Computed values

formula; symmetry; case; method; density of states within about 0.2 eV of the Fermi energy [states/eV per atom]; Fermi velocity averaged over the Fermi surface [10⁵ m/s]
Nb3Ag; Cmmm; lattice fixed to that of Mo3Ag; GGA-PBE; 0.706; 4.661